Computed values

CsLiSeO4 (F-43m) by DFT-PBEsol -> calculated E$_{gap}$ 4.0 eV